low-density amorphous structure of InGaZnO4 at 5.24 grams per cubic centimetre, Zn atom (bonded to 4 O; 2.36 Å from the defect) at interstitial H (charge -1; as a hydroxyl; nearest metals Zn at 2.4 Å, Zn at 2.4 Å, Ga at 2.6 Å, In at 2.9 Å and In at 3.5 Å) by r²SCAN (remark: not checked against measurements; a learned potential made the glass; it may ionize in a larger cell; metals trap two of the electrons, and in HSE06 such forms are almost never as stable as charge +1; without the cell's charged background, about 0.2 eV higher per unit of positive charge; with the core hole its sign may differ) → Zn 1s BE shift (initial state only) vs. mean Zn BE of the defect-free film -0.10 eV, initial-state Zn 1s core-level binding energy shift relative to the same atom in the defect-free structure 0.10 eV